First-principles data

formula, case, method, result
tetrataenite (FeNi), +0.5% uniaxial strain along [100], MACE-MPA-0 (machine-learned potential), strain energy per atom 0.224 meV atom⁻¹; longitudinal stress in uniaxial tension (+) or compression (−) 1.242 GPa
B2 ZnAu, "-3.6% biaxial strain in the (001) plane, other dimensions held", SevenNet-0 (machine-learned potential), strain energy per atom 31.92 meV atom⁻¹; avg. in-plane stress (+ = tension) -9.538 GPa